Calculated properties

crystal & symmetry & functional & net magnetic moment μ [μB/atom] \\
\hline
La$_{2}$Co$_{3}$Sn & R-3m & r2SCAN & 0.6 \\